Calculated properties

We ran transition-state theory on r²SCAN+rVV10 (no better than guessing on published processes) on the initial uptake of MoOF4 after the inhibitor (dimethylamino)trimethylsilane (100 Pa; a full layer wherever it stays) on TiN(100) (bare) versus OH-terminated a-SiO2 at 4.1 per nm² (at 10 Pa precursor) (remark: this method missed its lab check on sticking probabilities; first steps on ideal surfaces, not a film's selectivity; one patch of a glass that a learned potential made; the slab has a lower form; this approach missed its lab check on selectivity) and found that its log10 of the uptake rate ratio, TiN(100) versus SiO2, 250 °C is 11.2.